According to r2SCAN ΔSCF on r2SCAN+rVV10 geometries, a C atom (in CH3Ga; bonded to 3 H and Ga) of reacted GaMe3 (split into CH3Ga (on Ta) and 2 × CH3 (on Ta)) on bare (110)-oriented tantalum surface (surface coverage 0.81 nm⁻²) (remark: its lab check passed, but had no case like this; other products may be lower; a charge-transfer final state, so the main line may lie higher) has a core-level C 1s binding energy (from the Fermi level, calibrated to one measured line) of 283.67 eV.

At the HSE06 level, the Sn–vacancy pair (Sn_C–V_C) in C (Fd-3m) (minimum-energy configuration at every charge state) shows a lowest principal value of the elastic dipole (positive if it expands the crystal) (charge 0) of 2.2 eV, a middle principal value of the elastic dipole (positive if it expands the crystal) (charge 0) of 44.2 eV and a highest principal value of the elastic dipole (positive if it expands the crystal) (charge 0) of 44.2 eV.